Simulation summary

| formula | system | method | remark | result |
|---|---|---|---|---|
| initially bare Ni(111), after adsorbing 19.2 H per nm² | 0.62 nm² cell | r²SCAN+rVV10 | from a provisional projection | mean ICOHP per H–Ni bond for H adsorbed in an fcc hollow and coordinated to 3 Ni -1.53 eV; mean ICOBI bond order of the H–Ni bonds of an fcc-site H adatom bonded to 3 Ni 0.22 |
| H adsorbed on clean NiAl(110), coverage 8.7 nm⁻² | periodic surface cell, 0.92 nm² in area | r²SCAN+rVV10 | from a provisional projection | mean H-Ni ICOHP (added H bonded to 1 Al and 2 Ni) -1.21 eV; mean H-Ni bond order ICOBI (added H bonded to 1 Al and 2 Ni) 0.16; mean H-Al ICOHP (added H bonded to 1 Al and 2 Ni) -2.31 eV; mean H-Al bond order ICOBI (added H bonded to 1 Al and 2 Ni) 0.32 |